First-principles data

Compound  Case  Functional  Remark  Stable charge with the Fermi level at the VBM of Al0.25Ga0.75N [e]  Stable charge with the Fermi level at the CBM of Al0.25Ga0.75N [e]
Se at the site of a nitrogen dangling bond with two Al neighbours and one Ga neighbour, near a SiO2–polar Al0.25Ga0.75N interface  in the Al0.25Ga0.75N, 1.0 Å away from interface 2 with SiO2, nitrogen face (000-1)  HISS  one site in one model; shallow levels aren't counted; includes a wider rearrangement of the stack; its depth differs with its charge  2  0.00